Computed values

Q: What does rev-vdW-DF2//r²SCAN+rVV10 give for the reaction Cu(CH3CN)* + CH3CN(g) → Cu(CH3CN)2* at a top Cu atom (originally bonded to 3 Cl) on CuCl(110) (1.60 nm² supercell) (remark: not checked against measurements; the whole slab distorted, so it may not be the real surface)?
A: The ΔE$_{uptake}$ of the ligand is -0.85 eV.

Q: What does RPBE give for diffusion of N along the (10$\bar{1}$3)[1$\bar{2}$10] symmetric tilt GB in hcp Ru (remark: the same calculation in r2SCAN missed its lab check)?
A: The E$_{a}$ along [1$\bar{2}$10], with any defect formation energy included is 1.24 eV, the E$_{a}$ along [30$\bar{3}$$\bar{2}$], with any defect formation energy included is 2.04 eV, the change in diffusion activation energy from bulk to boundary (direction of lowest activation energy) is 0.36 eV and the activation energy in the easiest direction minus the bulk value, plus the segregation energy is -0.89 eV.

Q: What does rev-vdW-DF2 give for the band of the antisymmetric deformation of CH3 bonded to In (2 modes per cell) at the reacting site after the step InMe3 → InMe2* + Me* on clean Mo(110) surface (1.1 nm² surface cell) (remark: such values missed their lab check in r2SCAN+rVV10; the product may have lower forms)?
A: The harmonic freq. (intensity-weighted avg.) is 1398 1/cm.

Q: What does r²SCAN+rVV10 give for a neutral Sb atom on Si's site in bromine-passivated silicon (001) surface with 2×1 periodicity (2.36 nm² supercell)?
A: The mean bond length ⟨d(Sb–host)⟩ for Sb at a site in the 6th atomic layer is 2.56 Å, the mean bond length of Sb to its host neighbors in the ninth layer is 2.55 Å and the mean Sb–host bond length in the top atomic layer, without that site's Br is 2.63 Å.

Q: What does HISS + one-dimensional multiphonon theory with HSE06 coupling give for the C-vacancy pair (C$_{O}$–V$_{O}$) in alpha-Al$_{2}$O$_{3}$ [R$\bar{3}$c] (total magnetic moment 1 μB for q = -1 and 0 μB for q = -2, metastable configuration at q = -2) (remark: such values missed their lab check badly, and real capture can be far faster)?
A: The direct MPE electron capture cross section at 300 K (initial charge -1) is 1.1e-20 cm².

Q: What does r2SCAN meta-GGA give for an O atom (bonded to 1 In, 1 Ga and 2 Zn; 3.19 Å from the defect) at two interstitial H from a split H2 (charge 0; as one H on metal and a hydroxyl; the metals nearest to either H are In at 1.7 Å, Zn at 2.4 Å, Zn at 2.4 Å, In at 2.8 Å and Zn at 3.4 Å) in low-density non-crystalline InGaZnO$_{4}$ (mass density 4.75 g/cm³) (remark: such values missed their lab check; a learned potential made the glass; the structure isn't a minimum in HSE06)?
A: The ¹⁷O quadrupolar coupling constant C_Q is -3.52 MHz and the EFG asymmetry parameter η is 0.70.

Task: estimate the ωB97M-V//r²SCAN+rVV10 with a CCSD(T) cluster correction result for the reaction NH2* → NH* + H* (decomposition of an adsorbed fragment; the group's H moves to a surface C atom that is bonded to its site) at the two atoms of one dimer (C-NH2 and bare C) on diamond(001)-2×1 with the rest of the surface covered by H (1.01 nm² supercell) (remark: r2SCAN+rVV10 missed its lab check on barriers).
Answer: activation energy relative to the initial point of the path 1.65 eV and backward reaction barrier 1.92 eV

Q: What does rev-vdW-DF2//r²SCAN+rVV10 give for OH adsorbed on AlN(10-10), with one OH on each top Al and one H on each top N (coverage 1.08 per nm², reacted: OH2 (with H from the surface, unbound)) (remark: not checked against measurements; the surface is metastable, as it has a lower form; other products may be lower)?
A: The reactive adsorption energy relative to the gas-phase molecule (negative = exothermic) is -1.14 eV.

Task: estimate the HSE06 hybrid DFT result for a V_N–F complex near the Al$_{2}$O$_{3}$/Al$_{0.25}$Ga$_{0.75}$N(0001) interface (1.5 Å inside Al$_{0.25}$Ga$_{0.75}$N from interface 1, Al$_{2}$O$_{3}$/Al$_{0.25}$Ga$_{0.75}$N on the (0001) Ga face) (remark: one site in one model; the defect moves or rebonds away from this site; not checked against measurements).
Answer: binding energy of F (positive for bound) referenced to the F interstitial 5.1 Å deep in Al$_{0.25}$Ga$_{0.75}$N, E$_{F}$ at midgap of Al$_{0.25}$Ga$_{0.75}$N 3.65 eV and fluorine binding energy (> 0 if bound) relative to the interstitial 5.1 Å within Al$_{0.25}$Ga$_{0.75}$N, E$_{F}$ at the CBM of Al$_{0.25}$Ga$_{0.75}$N 2.38 eV

Task: estimate the r²SCAN+rVV10//rev-vdW-DF2 result for the reaction CH3CNC(CH2)CH2* → CH2C(CH2)NCCH2* + H* on Co/Si-terminated CoSi2(110) (remark: the same calculation in rev-vdW-DF2 missed its lab check; the surface itself rearranges).
Answer: activation energy (E$_{a}$) relative to the adsorbed reactant state 0.51 eV

Task: estimate the G0W0@ωB97X-D3(BJ)//ωB97X-D3(BJ) result for gaseous Te(NH2)(NEtMe) (name: amido(ethylmethylamido)tellurium) (remark: not checked against measurements).
Answer: binding energy of occupied level 14, counted from the highest, with levels of like energy grouped 20.5 eV, binding energy of occupied level 15, counted from the highest, with levels of like energy grouped 21.5 eV, binding energy of occupied level 16, counted from the highest, with levels of like energy grouped 24.0 eV, binding energy of occupied level 17, counted from the highest, with levels of like energy grouped 26.5 eV and binding energy of occupied level 18, counted from the highest, with levels of like energy grouped 27.7 eV

Q: What does PBE0-D3(BJ) on r²SCAN+rVV10 geometries give for the reaction Si-O + HCl → Si-Cl + H-O of one molecule with one Si-O bond in amorphous HfSiO$_{4}$ network (at one Si–O–Si linkage of 130°, 1.6 Å breaking bond selected for a low-energy final state, target Si bonded to 4 O, leaving O to 2 Si) (remark: a learned potential made the glass)?
A: The theoretical zone-center band gap of the bare supercell before adding the molecule is 6.72 eV.

Task: estimate the HISS result for interstitial titanium close to the interface of SiO$_{2}$ with the (001) face of silicon (model 2) (1.0 Å into the Si from interface 1, bonded to 3 O + 1 Si at charge +2, bonded to 3 O + 1 Si at charge -1) (remark: one site in one model; one charge is only metastable; not converged with the cell's size).
Answer: +2/+1 CTL with respect to the VBM of Si -1.10 eV

Q: What does r2SCAN meta-GGA give for the C-vacancy pair (C$_{i}$–V$_{Os}$) in OsAl [Pm$\bar{3}$m] (remark: not checked against measurements)?
A: The E$_{f}$ − E$_{f}$,min for C sites, Os-rich limit bounded by zero native defect formation energy is 1.74 eV, the E$_{f}$ − E$_{f}$,min for C sites, Al-rich limit bounded by zero native defect formation energy is 0.78 eV and the defect formation energy relative to the lowest-energy C site, with chemical potentials halfway between their extremes is 1.26 eV.

Q: What does r²SCAN+rVV10 give for Sr-doped antipolar orthorhombic Pbca ZrO$_{2}$ with 6.25% Sr on the cation sites and 3.12% charge-compensating O vacancies on the O sites (in-plane lattice fixed to the polar phase's (111) plane at +2% biaxial strain, most stable orientation of this phase, one Zr$_{30}$Sr$_{2}$O$_{62}$ special quasirandom structure) (remark: not checked against measurements)?
A: The theoretical bandgap (counting any defect levels) is 4.17 eV.

Task: estimate the r²SCAN+rVV10 result for the band of the rock of CH3 bonded to two Rh (2 modes per cell) at the reacting site after the step OMe* → O* + CH3* (earlier: OMe is adsorbed alone) on clean Rh(111) surface (1.0 nm² surface cell) (remark: such values missed their lab check in r2SCAN+rVV10; the product may have lower forms).
Answer: position of the band's lowest-lying mode in the harmonic approximation 638 1/cm and harmonic vibrational frequency of the band's highest mode 670 1/cm